Simulation summary

Q: What does DFT-HSE06 give for an Al monovacancy complexed with Ca substituting for Al in alpha-Al2O3 (charge -3, spin 1/2, about C1 symmetry)?
A: The total aluminum spin population is 0.00 electrons, the total calcium spin population is 0.02 electrons and the total oxygen spin population is 0.99 electrons.